DFT results

- Zr2Ni9In (space group P4/mmm): r²SCAN formation energy -0.3 eV per atom
- barium aluminum iridium oxide (Ba2AlIr3O12) (space group R-3m): r²SCAN formation energy -1.7 eV per atom